Calculations on an aluminum-for-zirconium substitution in SrZr(PO4)2 (P-1, triclinic) with r²SCAN with HSE06 band edges (remark: further charges may be stable) yield a zero-phonon line for electron capture in charge state 0 of 4.23 eV, a reorganization energy for electron capture by the q = 0 defect of 1.55 eV, an average phonon energy for electron capture in charge state 0 of 77 meV, a lower limit on the Huang–Rhys factor for electron capture by a center of charge 0 of 20.2, a classical nonradiative multiphonon (NMP) barrier for electron capture in charge state 0 of 1.15 eV and an emission peak energy for radiative electron capture in charge state 0 of 2.67 eV.
Calculations on the (201) surface of MnNi6Ge (P4/mmm, tetragonal) (top layer MnNi6Ge, then MnNi6Ge) with r2SCAN yield an outward relaxation of surface Ni atoms relative to the slab center of -0.06 Å, an outward relaxation of surface Mn atoms relative to the slab center of 0.12 Å and an outward relaxation of surface Ge atoms relative to the slab center of 0.05 Å.
Calculations on a tungsten-for-niobium substitution in scandium niobate (ScNbO4) (Pnc2, orthorhombic) with HSE06 yield a (+1/0) CTL above the VBM of 3.69 eV, a (+1/0) CTL below the CBM of 1.23 eV, a (0/-1) CTL above the VBM of 4.60 eV and a (0/-1) CTL below the CBM of 0.32 eV.
Calculations on a pair made of the fluorine interstitial and a carbon-for-oxygen substitution in baddeleyite (zirconia) with HSE06 (remark: C_O–F_i can rearrange into a lower defect; F_i can rearrange into a lower defect) yield a pair binding energy for C_O^-2 + F_i^-1 → (C_O–F_i)^-3 (positive = bound) of -0.15 eV.